Calculated properties

Crystal  Space group  Theory  Energy of formation [eV per atom]
AuSnSb  No. 216  PET-OMAD-S (machine-learned potential)  -0.06